Rh3P3I4Cl2 in Cm by r2SCAN+rVV10 (remark: doubtful: it includes the strain energy of another functional's geometry) -> excess enthalpy over a mechanical mixture of P3m1 RhPCl<sub>2</sub> and P3m1 RhPI<sub>2</sub> -2.633 meV per atom